First-principles data

monoclinic Li2Si7As6 in C2/m | r²SCAN+rVV10 | formation energy -0.22 eV per atom
hexagonal CdPb3I8 in P63mc | HSE06+D3 | calculated band gap 3.02 eV